Calculated properties

We ran DFT-HSE06 on a regular Si-O bond near the interface of nitrided SiO2 on 4H-SiC(11-20) (0.7 Å into the amorphous SiO2 from interface 1, total charge 0, reaction: Si-O + H2O → Si-OH + H-O) (remark: one path at one site in one model; may include a change elsewhere in the stack; not checked against measurements) and found that its forward reaction barrier is 1.28 eV, its reverse reaction barrier is 0.28 eV and its energy change of the reaction (products minus reactants) is 1.00 eV.
When an O atom (neighbours Ga at 1.82 Å (which has 4 O), Zn at 1.95 Å (4 O), In at 2.09 Å (3 O); 2.6 Å from the defect) at an O vacancy (charge 0; the missing O was bonded to 1 In and 3 Zn; nearest metals In at 1.4 Å, Zn at 1.7 Å, Zn at 2.1 Å, Zn at 2.4 Å and Ga at 3.7 Å) in amorphous InGaZnO$_4$ cooled from the melt at 270 K/ps is calculated with HSE06 on r2SCAN geometries (remark: such values missed their lab check; a learned potential made the glass; the sign means little, as η is near 1), the C_Q(¹⁷O) is -5.67 MHz and the quadrupole asymmetry parameter η is 0.90.
We ran B3LYP-D4/C-PCM with 12 explicit outer waters on Cu(C$_3$H$_2$O$_4$)$_2$(H$_2$O)²⁻ (aq) (square pyramidal, doublet, ligand bound by 4 carboxyl O; ligand, in any protonation state: malonate) and found that its mean length of the Cu–O bonds to the ligand's carboxyl donors is 1.971 angstrom, its Cu–water bond distance (avg.) is 2.296 angstrom, its no. of H-bonds donated to outer H₂O is 2 and its number of H-bonds accepted from outer-shell waters is 9.
We ran r2SCAN+rVV10 on Al$_{0.67}$Sc$_{0.33}$N (wurtzite), Ge content 6.25% of cation sites, compensating cation vacancies 2.08% of cation sites (stress-free, one quasi-random Al28Sc16Ge3N48 cell) and found that its effective coordination number of nitrogen is 3.7 and its average bond length l$_{av}$ of N is 1.941 angstrom.
We ran HSE06 on r2SCAN geometries on a Zn atom (bonded to 5 O; 3.87 Å from the defect) at interstitial H (charge -1; as a hydroxyl; nearest metals In at 2.6 Å, In at 2.6 Å, Ga at 2.7 Å, Zn at 2.8 Å and In at 3.1 Å) in amorphous In-Ga-Zn oxide (In:Ga:Zn = 3:1:2) (remark: such values missed their lab check; a learned potential made the glass; it may ionize in a larger cell; metals trap two of the electrons, and in HSE06 such forms are almost never as stable as charge +1) and found that its ⁶⁷Zn quadrupole coupling constant (C_Q) is 26.8 MHz.
When an interstitial In atom in OSG (SiCOH) with two methyl groups per three Si atoms (Fermi level at mid-gap) is calculated with HSE06 on r2SCAN geometries (remark: not checked against measurements; the glass is a bond-switching model), the equilibrium charge state is 1 e.
When Cl⁻ binding to [FeCl(H$_2$O)$_5$]⁺ in water (giving [FeCl$_2$(H$_2$O)$_4$] + H$_2$O) is calculated with PBE0-D3(BJ)/SMD//B3LYP-D4 with 12 explicit outer waters (remark: the same calculation in ωB97M-V/SMD missed its lab check; the method's mean absolute error on like measurements is 2.2 log units), the lg K for complex formation at 25 °C is 0.8.
We ran r2SCAN+rVV10 on a top Hf atom (originally bonded to 6 F) carrying 1 acac (the surface has 1 F fewer) on HfF4(100) (1.52 nm² cell) and found that its Bader charge of the Hf atom is 2.89 e, its total Bader charge on the ligands is -0.51 e, its outward shift of the Hf atom is 0.04 angstrom, its shortest hafnium–surface bond length is 2.05 angstrom and its no. of Hf-surface bonds left is 5.
We ran B2GP-PLYP-D3(BJ)//ωB97X-D3(BJ) on the gas-phase dissociative ionization e⁻ + CF3CH2OCF2CHF2 → CHF2CF2OCH2 + CF3⁺ + 2 e⁻ (parent molecule: 1,1,2,2-tetrafluoroethyl 2,2,2-trifluoroethyl ether) (remark: this method's mean absolute error is over its lab check's limit) and found that its thermodynamic threshold energy at 0 K is 13.04 eV.
When InAs (F-43m) with C replacing 1.56% of the As atoms (2.8×10²⁰ cm⁻³) (periodic array of neutral dopants, at the undoped r2SCAN+rVV10 lattice, site symmetry -43m) is calculated with DFT-r2SCAN (remark: not checked against measurements), the mean NN distance d$_{NN}$ of C is 2.233 angstrom, the displacement of the C atom from its ideal lattice site is 0.00 angstrom and the average bond length of the replaced host atom before doping is 2.634 angstrom.
We ran ωB97M-V//r2SCAN+rVV10 on the ligand transfer O* + Hacac → O-H* + acac*, which hands acac to a top Ti atom (originally bonded to 5 O) on clean anatase TiO$_2$(101) (1.55 nm² cell) (remark: not checked against measurements; a lower path may exist) and found that its barrier height measured from the adsorbed state is 0.52 eV, its apparent activation barrier relative to the separated reactants is -0.84 eV, its activation energy of the reverse reaction is 0.71 eV and its effective barrier, defined as the largest rise from any state to a later state is 0.52 eV.
We ran harmonic transition-state theory on optB88-vdW//rev-vdW-DF2 on the reaction Hf(NH)* → HfN* + H* on Hf/N-terminated HfN(100) (remark: the same calculation in rev-vdW-DF2 missed its lab check on barriers; the program warned about an electronic state; the barrier may be too low, as DFT didn't follow the whole path) and found that its base-10 logarithm of the forward reaction rate constant in s⁻¹ at 200 °C is 3.2, its base-10 logarithm of the forward reaction rate constant in s⁻¹ at 300 °C is 4.8, its base-10 logarithm of the forward reaction rate constant in s⁻¹ at 400 °C is 5.9 and its common logarithm of the rate constant of the back reaction in s⁻¹ per site, at 300 °C and unit coverages is 3.6.
We ran PBEsol ΔSCF on r2SCAN+rVV10 geometries on an F atom (bonded to Mo; F-Mo 1.84 Å) of intact adsorbed MoF6 on TiN(111) slab capped by a complete O plane in place of the next N plane, with one O–H bond per three capping O atoms (coverage 1.08 per nm²) (remark: its lab check passed, but had no case like this; an idealized termination; may be in another magnetic state; a bond of the surface opens) and found that its F 1s BE (vs. E$_F$, one-point calibration to experiment) is 684.41 eV.
When the band of the symmetric Si-H stretch of SiH2 bonded to two Si (one mode per cell) at the reacting site after the step Si2H6(g) → Si2H5* + H* (at an adatom and the nearest rest atom (bare Si and bare Si)) on clean Si(111)-2×2 with adatoms (1.5 nm² cell) is calculated with DFT-PBEsol (remark: not checked against measurements; the product may have lower forms), the IR intensity per cell with the field normal to the surface is 2.4 km/mol.
We ran DFT-r2SCAN on PdBi [P63/mmc] (remark: not checked against measurements) and found that its open Fermi surface sheets as a percentage of total Fermi surface area is 63 %, its relative Fermi surface area of closed electron-like pockets is 28 % and its relative Fermi surface area of closed hole-like pockets is 9 %.
When Ir(PF$_3$)$_3$(ads) → Ir(PF$_3$)$_2$(ads) + PF$_3$(ads) on mixed-terminated (Al/Ir) IrAl(110) is calculated with r2SCAN+rVV10//rev-vdW-DF2 (remark: the same calculation in rev-vdW-DF2 missed its lab check; a lower path, on which other bonds change too, may exist), the energy barrier for the surface reaction from the adsorbed initial state is 1.03 eV.
When the W$_{\mathrm{Hf}}$–V$_{\mathrm{Hf}}$ center in ordered Hf$_{0.5}$Zr$_{0.5}$O$_2$ [Pc, monoclinic] (polar orthorhombic phase, Hf and Zr in alternate (001) planes, charge -2, atom: O with 1 W at 1.77 Å and 1 Zr at 2.29 Å, 1.8 Å from the defect) is calculated with DFT-r2SCAN, the ground-state q$_{Bader}$(O) is -1.00 e and the Bader charge difference Δq of O (defective minus pristine crystal) is 0.32 e.
When the gas-phase reaction BMe2(SH) → BMe2 + SH is calculated with r2SCAN-D4//PBE0-D3(BJ) (remark: not checked against measurements), the bond strength as the dissociation enthalpy at T = 298 K is 439.9 kJ mol⁻¹.
We ran HSE06 ΔSCF on r2SCAN geometries on a Zn atom (with a share of the trapped electrons; neighbours O at 1.91, 2.00 and 2.04 Å; nearest metal In at 2.65 Å; 2.9 Å from the defect) at interstitial H (charge -1; as a hydroxyl; nearest metals Zn at 2.5 Å, In at 2.6 Å, In at 2.6 Å, Ga at 2.7 Å and Zn at 2.9 Å) in amorphous In-Ga-Zn oxide (In:Ga:Zn = 5:1:6) (remark: not checked against measurements; a learned potential made the glass; it may ionize in a larger cell; metals trap two of the electrons, and in HSE06 such forms are almost never as stable as charge +1; without the cell's charged background, about 0.2 eV higher per unit of positive charge) and found that its Zn 2p XPS binding energy shift vs. the mean over Zn atoms in the defect-free film is -0.59 eV.
When W(CO)6 adsorbed on AlN(0001), with NH2 on three in four of the top Al atoms and NH3 on the rest (coverage 1.00 per nm², intact) is calculated with RPBE-D3//r2SCAN+rVV10 (remark: not checked against measurements; the slab has an unscreened polarization field), the binding energy to the surface (negative if bound) is -0.49 eV.
We ran PBE0-D3(BJ)//ωB97X-D3(BJ) on the gas-phase dissociative electron attachment e⁻ + PhPO3H2 → Ph⁻ + PO(OH)2 (parent molecule: phenylphosphonic acid) (remark: not checked against measurements) and found that its thermodynamic threshold energy at 0 K is 3.30 eV.
We ran PBEsol (partly with r2SCAN force constants) + T-matrix and Boltzmann transport on Mn$_{\mathrm{Si}}$ in 4H-silicon carbide (4H polytype, quasi-cubic (k) Si site, charge -2, 5 unpaired electrons, no free-carrier scattering, 1e20 defects/cm³, averaged over directions) (remark: the same calculation in r2SCAN missed its lab check on dopants that give free carriers; leaves out scattering by the defect's spin or reorientation) and found that its lattice thermal conductivity κ$_L$ at 300 K in the mass-only approximation for defect scattering is 284 W/(m K).
When one added water molecule (whole or as two hydroxyls) in amorphous In-Ga oxide (In:Ga = 3:1) (at a site beside a void where it rests at charge 0 as two hydroxyls, with O bonded to Ga at 1.94 Å, In at 2.18 Å, and O bonded to In at 2.21 Å, In at 2.23 Å, Fermi level at the conduction band minimum, against water vapour) is calculated with HISS (remark: a learned potential made the glass; not checked against measurements, and a related check on crystals missed; without dispersion; one site in one model), the E$_{form}$, charge state 0 is -1.31 eV.
We ran LAK on r2SCAN geometries on a Zn atom (bonded to 4 O; 3.86 Å from the defect) at an O vacancy holding one H (charge +1; as H on metal; the missing O was bonded to 4 Zn; nearest metals Zn at 2.0 Å, Zn at 2.0 Å, Zn at 2.0 Å, Zn at 3.0 Å and Zn at 3.4 Å) in amorphous 1:1:4 indium-gallium-zinc oxide (remark: such values missed their lab check; a learned potential made the glass; the sign means little, as η is near 1) and found that its ⁶⁷Zn quadrupole coupling constant (C_Q) is 17.0 MHz.